Calculated properties

a single Ru adatom at an A step (square microfacet) of Ru(0001) whose edge carries Sn in every third site was studied in r2SCAN+rVV10 (remark: this method missed its lab check on barriers; the adatom is metastable, as it's lower once it enters or rearranges the surface; functionals disagree on its spin; the slab's magnetism may be an artefact; the added element's arrangement is assumed), where its hopping barrier on the upper terrace equals 0.530 eV, its barrier for descending the step by a hop, from its upper edge equals 0.806 eV, its Ehrlich-Schwoebel barrier by a hop (descent saddle less terrace saddle) equals 0.505 eV, its barrier for descending the step by exchange, from its upper edge equals 0.410 eV and its Ehrlich-Schwoebel barrier by exchange (descent saddle less terrace saddle) equals 0.109 eV.